1. Cu-Al compound CuAl in C2/m, Ru_Cu defect, the 4i Cu site whose nearest neighbor is Al at 2.38 Å, cell with β = 125°: RPBE + defect scattering theory (remark: not checked against measurements) orientationally averaged specific residual resistivity (dilute limit) 11.7 μΩ cm per at.%